Simulation summary

Within MACE-MPA-0 (machine-learned potential), tetragonal Sc2Ag5 [I4/mmm, #139] (remark: without LO-TO splitting) is found to have a maximum zone-center phonon frequency (no LO-TO splitting) of 185 cm^-1. orthorhombic BaCaAl2Bi4 [Imma, #74] was studied in PET-OMAD-S (machine-learned potential) (remark: without LO-TO splitting), where its maximum zone-center phonon frequency (no LO-TO splitting) equals 269 cm^-1. Within SevenNet-l3i5 (machine-learned potential), orthorhombic Ti2OF5 [Imm2, #44] (remark: without LO-TO splitting) is found to have a maximum zone-center phonon frequency (no LO-TO splitting) of 604 cm^-1. Within PBEsol+D3(BJ)-ATM, PuB12 [Fm-3m] (remark: without LO-TO splitting) is found to have a maximum zone-center phonon frequency (no LO-TO splitting) of 1079 cm^-1. Within MACE-MPA-0 (machine-learned potential), orthorhombic CaMgTi4O10 [Amm2, #38] (remark: without LO-TO splitting) is found to have a maximum zone-center phonon frequency (no LO-TO splitting) of 955 cm^-1. Within DFT (PBEsol), tetragonal Lu3O4Br [P4/mmm, #123] (remark: without LO-TO splitting) is found to have a maximum zone-center phonon frequency (no LO-TO splitting) of 568 cm^-1. Within rVV10, monoclinic C2H6Cl2SO [P2_1, #4] (P = 6 GPa) (remark: without LO-TO splitting) is found to have a maximum zone-center phonon frequency (no LO-TO splitting) of 3155 cm^-1. Within MACE-MPA-0 (machine-learned potential), tetragonal FeGa2 [P4/mmm, #123] (remark: not the ground state; without LO-TO splitting) is found to have a maximum zone-center phonon frequency (no LO-TO splitting) of 293 cm^-1. triclinic C20H8Br2Mn2O8S2 [P-1, #2] was studied in rVV10 (remark: without LO-TO splitting), where its maximum zone-center phonon frequency (no LO-TO splitting) equals 3154 cm^-1. Within rVV10, monoclinic Zr2NbSnS8 [P2/m, #10] (remark: without LO-TO splitting) is found to have a maximum zone-center phonon frequency (no LO-TO splitting) of 327 cm^-1. Within MACE-MPA-0 (machine-learned potential), Ta4CO2N [P4/mmm] (remark: doubtful: it relaxed to a cell whose proportions differ from the given one's by over 8%; without LO-TO splitting) is found to have a maximum zone-center phonon frequency (no LO-TO splitting) of 535 cm^-1. tetragonal Mg4GaSn5 [P4/mmm, #123] was studied in DFT (PBEsol) (remark: without LO-TO splitting), where its maximum zone-center phonon frequency (no LO-TO splitting) equals 201 cm^-1. Within DFT (PBEsol), tetragonal CrFe2ZnN [P4/mmm, #123] (remark: without LO-TO splitting) is found to have a maximum zone-center phonon frequency (no LO-TO splitting) of 617 cm^-1. NbCrSi3C5 [P3m1] was studied in SevenNet-l3i5 (machine-learned potential) (remark: without LO-TO splitting), where its maximum zone-center phonon frequency (no LO-TO splitting) equals 856 cm^-1. Within MACE-MPA-0 (machine-learned potential), trigonal Ba3MgTa2Se9 [P-3m1, #164] (remark: without LO-TO splitting) is found to have a maximum zone-center phonon frequency (no LO-TO splitting) of 267 cm^-1. orthorhombic Y2NiPdSn [Imm2, #44] was studied in PET-OMat-S (machine-learned potential) (remark: without LO-TO splitting), where its maximum zone-center phonon frequency (no LO-TO splitting) equals 196 cm^-1.